{"formula": "Al3GaAsSb3", "sg": "No. 8", "xc": "PBE", "theoretical direct band gap [eV]": 0.334}
{"formula": "Zn2CdTe3", "sg": "No. 119", "xc": "HSEsol", "theoretical direct band gap [eV]": 1.906}
{"formula": "WO3", "sg": "No. 221", "case": "-3% strain along [110], no Poisson relaxation", "xc": "PBE", "theoretical direct band gap [eV]": 1.760, "measured": "unstrained WO3 (P21/c): smallest direct gap = 3.5 eV (direct optical gap, photoelectrochemical)"}
{"formula": "SnS2", "sg": "No. 122", "xc": "PBE+D3(BJ)", "theoretical direct band gap [eV]": 1.602, "measured": "SnS2 (CdI2 type, P-3m1): smallest direct gap = 2.88 eV (single crystal, forbidden direct transitions, optical absorption)"}
{"formula": "Al2Ga4P3As3", "sg": "P1", "xc": "HSEsol", "theoretical direct band gap [eV]": 2.182}
{"formula": "YLuSi2O7", "sg": "C2", "case": "-1.6% uniaxial strain along [001]", "xc": "HSE06@PBE", "theoretical direct band gap [eV]": 6.580}
{"formula": "Pb2TiSnO6", "sg": "P4mm", "xc": "TPSS", "theoretical direct band gap [eV]": 2.133}
{"formula": "ZrHfGe2O8", "sg": "No. 25", "xc": "r²SCAN+rVV10", "theoretical direct band gap [eV]": 1.545}
{"formula": "Ti4LaCa2LiO12", "sg": "No. 139", "case": "under an applied pressure of 8 GPa", "xc": "LDA", "theoretical direct band gap [eV]": 1.952}
{"formula": "TiSi2O6", "sg": "No. 21", "case": "-0.75% equibiaxial strain in (001)", "xc": "PBEsol", "theoretical direct band gap [eV]": 4.272}
{"formula": "ZrHfO4", "sg": "No. 115", "case": "+0.8% equibiaxial strain in (001)", "xc": "HSE06@PBE", "theoretical direct band gap [eV]": 6.262}
{"formula": "Al5InP6", "sg": "No. 8", "case": "in the InGa5P6 lattice", "xc": "LDA", "theoretical direct band gap [eV]": 1.486}